{"formula": "Ir diffusion along the (10-11)[1-210] symmetric tilt grain boundary in hcp Ru", "xc": "RPBE", "remark": "the same calculation in r2SCAN missed its lab check", "sum of migration energy along [12̄10] and any defect formation energy [eV]": 3.59, "sum of migration energy along [101̄2̄] and any defect formation energy [eV]": 4.28, "activation energy in the easiest direction minus the bulk value [eV]": -1.43, "activation energy of the triple product sδD_gb minus that of bulk diffusion (easiest direction) [eV]": -1.44}